## barium scandium silver telluride BaScAgTe3 in Cmcm
HSE06 results
calculated smallest direct gap: 1.288 eV